- ZnAlPS (space group R3m): PBEsol, with HSE06's band energies weighted electron mobility μ(m*$_{DOS}$/m$_e$)^(3/2) 160 cm²/Vs, μ$_e$ along c 210 cm²/Vs